First-principles data

compound, space group, case, theory, remark, result
H at an interstitial site in amorphous In-W oxide (In:W = 14:1 at. ratio), -, "realization no. 6 of the 156-atom cell, electron chemical potential at the CBM, atomic reference ½H2", r2SCAN, a learned potential made the glass; not checked against measurements; the trap may ionise in a larger cell; includes a lasting rearrangement of the glass, ΔEf of OH adjacent to two trapped electrons at its lowest-energy site (q = -1) 0.59 eV
Al(C2H5)2Cl* on Al-terminated NiAl(100), -, -, detailed balance with unit sticking on r2SCAN+rVV10//rev-vdW-DF2, "the same calculation in rev-vdW-DF2 missed its lab check on binding energies; some starts fell apart, so it may be short-lived", log10 of the rate constant for desorption in s⁻¹ at 200 °C -5.9; log10 of the rate constant for desorption in s⁻¹ at 300 °C -1.8; log10 of the rate constant for desorption in s⁻¹ at 400 °C 1.0
S-site-doped 2H-MoS2 (P63/mmc) with an atomic ratio N/(S + N) of 2.08% (7.7×10²⁰ cm⁻³), -, "neutral dopants periodically arranged in the layered bulk, cell fixed to the undoped r2SCAN+rVV10 one, spin-orbit interaction omitted", HSE06 on r2SCAN+rVV10 geometries, not checked against measurements; its carriers are neither clearly free nor bound; the valence band edge is ill-defined, doping shift ΔEv of the lowest-energy component of the split VB edge -0.615 eV; spectral weight of the lowest VBM-derived level 19 %; shift caused by doping in the second lowest of the levels split from the top of the valence band 0.264 eV; spectral weight of the second-lowest VBM-derived level 77 %
gas-phase ligand-exchange reaction WOF4 + SiH2I2 → WOF3I + SiH2FI, -, -, transition-state theory with Eckart tunneling on PBE0-D3(BJ)//ωB97X-D3(BJ), not checked against measurements, log10 of the bimolecular rate constant in cm³/(molecule·s) at 100 °C (high-pressure limit) -22.6; log10 of the bimolecular rate constant in cm³/(molecule·s) at 200 °C (high-pressure limit) -21.0; log10 of the bimolecular rate constant in cm³/(molecule·s) at 300 °C (high-pressure limit) -19.9; log10 of the bimolecular rate constant in cm³/(molecule·s) at 400 °C (high-pressure limit) -19.1
Ga2O3 in the amorphous phase, -, "Ga atom (with a share of the trapped electrons; neighbours O at 1.88, 1.91 and 1.94 Å; nearest metal Ga at 2.50 Å; 1.63 Å from the defect) at an O vacancy (charge 0; the missing O was bonded to 3 Ga; nearest metals Ga at 1.5 Å, Ga at 1.6 Å, Ga at 2.1 Å, Ga at 3.2 Å and Ga at 3.4 Å)", LAK ΔSCF on r2SCAN geometries, not checked against measurements; a learned potential made the glass, core-electron binding energy shift ΔCEBE of Ga 2p from the Ga mean in the defect-free film -0.42 eV
clean Mo(110) surface, -, "band of the C-H stretch of CH2 bonded to two Mo and N (the lower in wavenumber of 2 such; one mode per cell) at the reacting site after the step NMe2* → MeN=CH2* + H* (earlier: NMe2 is adsorbed alone), cell covering 1.1 square nanometres", r2SCAN+rVV10, such values missed their lab check in r2SCAN+rVV10; the product may have lower forms, wave number (harmonic) 2384 cm^-1; Morse estimate of the anharmonic vibrational wave number 2247 cm^-1; harmonic vibrational frequency upon H-to-D isotopic substitution 1742 cm^-1
monoclinic HfO2(001) on amorphous SiO2, -, O atom (bonded to 2 Si at 1.64 to 1.66 Å and 1 Hf at 2.64 Å; 3.7 Å from the defect's centre; 1.1 Å into the amorphous SiO2 from the interface) at an O vacancy with added 2 H (charge 0; 0.3 Å into the amorphous SiO2 from the interface) in a stack, HSE06 ΔSCF, atoms' shifts narrowly missed their lab check; one small model of the interface; atoms move off their sites, "ΔBE (O 1s, same atom, with defect minus without) 1.86 eV"
gaseous AlH2Cl, -, name: chlorodihydridoaluminium, binary-encounter-Bethe (BEB) theory on Hartree-Fock orbitals with an ωB97M-V threshold, this method missed its lab check, maximum total ionisation cross section by electron impact 6.98 Å²
amorphous In-Zn oxide (In:Zn = 5:1), -, "In atom (bonded to 5 O; 2.57 Å from the defect) at an O vacancy (charge +2; the missing O was bonded to 3 In and 1 Zn; nearest metals Zn at 2.1 Å, In at 2.4 Å, In at 2.5 Å, In at 2.6 Å and In at 3.1 Å)", r2SCAN, "such values missed their lab check, which had only other elements; a learned potential made the glass; the sign means little, as η is near 1", ¹¹⁵In nuclear quadrupole coupling constant (C_Q) 167 MHz; quadrupolar asymmetry 0.95
cyclo[CCCCHCHCH] adsorbed on Rh(100), -, -, rev-vdW-DF2, -, "d_min(C–Rh), adsorbate C to surface Rh 1.97 Å; longest C–C bond in the adsorbed species 1.43 Å; d(C–H) in the adsorbate 1.09 Å"
SiO2/4H-SiC (polar faces), -, Si atom (bonded to 3 C at 1.90 to 1.91 Å and 1 Si at 2.59 Å; 2.8 Å from the defect's centre; 0.5 Å into the 4H-SiC from the interface at the Si face (0001) of 4H-SiC) at an O vacancy with added 2 H (charge +2; 1.2 Å into the amorphous SiO2 from the interface at the Si face (0001) of 4H-SiC) in a stack, HSE06 ΔSCF, atoms' shifts narrowly missed their lab check; one small model of the interface; the passivant doesn't stay bonded at the defect; the frozen core made Si's shifts 12% too large in test molecules, Si 2p CLS vs. the mean BE inside defect-free 4H-SiC 1.27 eV
hydroxylated bixbyite Y2O3(111) with 3.1 bridging OH/nm², -, "reaction O-H* + O-Y(C5H5)2* → (O)2Y(C5H5)* + CpH (later ligand exchange; following O-H* + YCp3 → O-Y(C5H5)2* + CpH; the grafted Y is bonded to one O and one OH of the surface), cell cross-section 1.94 nm² parallel to the surface", HSE06-D3(BJ)//r2SCAN+rVV10, not checked against measurements; includes a rearrangement after desorption, energy needed to release the adsorbed product into the gas phase 0.02 eV
amorphous phase of In-Ga-Zn-O with 3:1:1 cation stoichiometry, -, "In atom (neighbours O at 2.11, 2.14, 2.16, 2.21, 2.28 and 2.44 Å; nearest metal Ga at 3.15 Å; 3.12 Å from the defect) at interstitial H (charge +1; as a hydroxyl; nearest metals Zn at 2.2 Å, In at 2.4 Å, In at 2.6 Å, Ga at 2.6 Å and In at 2.9 Å)", r2SCAN, "such values missed their lab check, which had only other elements; a learned potential made the glass", ¹¹⁵In nuclear quadrupole coupling constant (C_Q) -219 MHz; quadrupolar asymmetry 0.58
antiparallel bilayer of CdI2-type ZnCl2 on HfS2 in AbC CbA stacking, -, "site order bottom to top, uppercase = anion, coherently strained layers", LDA, not checked against measurements, relative energy ΔE (reference: AbC AcB stacking) 48.51 meV per unit cell; interlayer spacing d (between the facing atomic planes) 3.494 Å; ΔV (top vacuum − bottom vacuum) 127.6 mV
the reaction AlI3* → AlI2* + I* on Al-terminated γ-TiAl(110) precovered with 8.8 CH3 per nm², -, 1.37 nm² cell, rev-vdW-DF2, "the layer has a lower arrangement that the search missed; the barrier may be too high, as the path starts above the reactants' lowest state; the saddle has no imaginary mode on a rigid slab; the surface itself rearranges; the search may have missed a lower arrangement of the layer; may include a further rebuilding of the surface; the layer is metastable", length of the breaking Al-I bond in the transition state 3.19 Å; net Bader charge of the adsorbate at the transition state -0.95 e; ΔZPE‡ (forward) -0.01 eV
indium oxide, Ia-3, "bixbyite structure, uniaxial tension along [111], other stresses relaxed", r2SCAN, -, tensile stress (true) at 13.3% extension 14.8 GPa; tensile stress (true) at 15% extension 14.6 GPa; tensile stress (true) at 17.5% extension 13.5 GPa